Computed values

At the AM05 level, orthorhombic Ru-Co-Ni-Al compound Ru2CoNiAl4 in Cmmm, no. 65 (remark: doubtful: it includes the strain energy of another functional's geometry) shows a ΔH_mix relative to RuCoAl2 (P4/mmm) and RuNiAl2 (P4/mmm) of -8.710 meV per atom.